Compound, Space group, Theory, Lowest optical phonon at the zone centre (negative if imaginary) [cm⁻¹]
Ir2GaB2, "I4/mmm, #139", PET-OMAD-S (machine-learned potential), 121.8
Co3Ni3Sn2, "Pm, #6", MACE-MPA-0 (machine-learned potential), 83.24
MnPtCoAl, "F-43m, #216", SevenNet-0 (machine-learned potential), 93.18
PdPtNiGa, "P4/nmm, #129", MACE-MPA-0 (machine-learned potential), 75.32
WRu4, "I4/m, #87", PBEsol, 134.6
RbAlS2, Immm, PET-OMat-S+D3(BJ) (machine-learned potential), -40.12
K2InScI6, "R3, #146", PET-OMAD-S (machine-learned potential), 16.49
Li2HgSiSe4, "Pmn21, #31", PET-OMAD-S (machine-learned potential), 27.80